Computed values

the gas-phase reaction Zr(N(CH3)2)4 + SiH3NHSiH3 → Zr(N(SiH3)2)(N(CH3)2)3 + HN(CH3)2, second reactant: a molecular model of an imide bridge; surface modeled: silicon nitride
functional: ωB97X-D3(BJ)
new Zr–N bond length in the first product: 2.10 angstrom
Mayer bond index for the Zr-N bond formed in the first product: 0.75
Hirshfeld partial charge on the Zr atom of the first product: 0.69 e
d(H–N) of the new bond in the second product: 1.01 angstrom
MBO(H–N) for the new bond in the second product: 0.98

Sb replacing Si at the (114)[1-10] STGB in C11b MoSi2, replacing silicon 1.6 Å from the grain-boundary plane, one solute atom for every 0.81 nm²
functional: r2SCAN
remark: not checked against measurements
segregation energy relative to a substitutional site in bulk MoSi2 (negative = favorable segregation): -0.06 eV

bare (0001) surface of α-Al2O3, etch step *AlF + HF(g) → *AlF-F + H (on 1 O) (HF splitting its H-F bond; once the site has reacted with 1 HF), lateral cell area of 1.37 nm²
functional: r²SCAN+rVV10
remark: not checked against measurements
adsorption energy of the reactant in the initial state, negative when bound: -0.74 eV
energy of reaction, separated reactants to product: -0.44 eV
energy change for the same dissociation on going from isolated reactants to the most stable product identified (whose bonding need not match the equation): -0.86 eV

tetragonal PbTiO3 (P4mm), Mo on Ti's site
functional: r²SCAN with HSE06 band edges
0–0 transition energy for hole capture starting from charge state +1: 1.71 eV
lattice reorganization energy λ (h⁺ capture, initial q = +1): 0.79 eV
⟨ħω⟩ (h⁺ capture, initial q = +1): 80 meV
lower bound on the Huang–Rhys factor S for hole capture in charge state +1: 9.8
classical activation barrier to radiationless hole capture at a centre of charge +1: 0.27 eV
300 K emission peak width (FWHM) for capture of a VBM hole by the +1 charge state: 0.62 eV

CN adsorbed on Co(0001)
functional: RPBE//rev-vdW-DF2
remark: the same calculation in rev-vdW-DF2 missed its lab check
energy of formation from CH4(g), NH3(g) and H2(g): 2.63 eV

a free-standing (010) film of 6 cation layers cut from polar orthorhombic (Pca21) ZrO2, polar axis c, with 2 HF taken up on each face per 27 Å² cell
functional: r²SCAN+rVV10
remark: not checked against measurements
surface formation energy (mean of both faces, relative to the crystal and free HF at 0 K): -0.81 J m⁻²
relative energy (references: bulk monoclinic P21/c and free HF, 0 K): -191.5 meV per cation
polymorph energy of the bulk from which the slab was cut, measured from the monoclinic (P21/c) bulk: 34.8 meV per cation
binding energy per adsorbed HF relative to the pristine film (negative for favorable binding): -2.430 eV

CH3N(CH)CH3* → CH3N(CH)CH2* + H* on Cu(111)
functional: rev-vdW-DF2
dTS(C-H), breaking bond: 1.81 angstrom
ν‡ (magnitude of the imaginary frequency, fixed slab): 721 cm^-1
net QTAIM charge on the adsorbate in the transition state: -0.33 e
ΔZPE‡ (forward): -0.19 eV

amorphous In-Zn oxide (In:Zn = 1:2), Zn atom (bonded to 4 O at 1.93 to 2.04 Å), defect-free, quenched sample 1
functional: r²SCAN with semicore states
remark: such values missed their lab check; a learned potential made the glass
⁶⁷Zn quadrupolar coupling constant C_Q: 33.3 MHz

the gas-phase dissociation TaFCl4⁺ → TaCl4 + F⁺
functional: ωB97M-V//ωB97X-D3(BJ)
remark: not checked against measurements
ΔE of dissociation at 0 K: 12.21 eV

pristine W(110), isopropanol adsorbed, lateral cell area: 1.13 nm²
functional: r²SCAN+rVV10
molecular adsorption energy, E(surface + molecule) − E(surface) − E(molecule): -1.22 eV

vacant O site in amorphous In–Ga oxide (In:Ga = 1:5), simulation cell of 180 atoms, sample ID 7
functional: HISS + transition-state theory with r²SCAN prefactors
remark: a learned potential made the glass; not checked against measurements
Ea of defect diffusion in charge state +2, 100–400 °C: 1.14 eV
log10 of the diffusion prefactor in cm²/s (charge +2, 100 to 400 °C): -2.8

the reaction SiHI* → SiH* + I* on Si/Ti-terminated C54-TiSi2(131) (axes a < b < c)
functional: RPBE//rev-vdW-DF2
remark: not checked against measurements
energy of reaction with all species adsorbed separately: -0.51 eV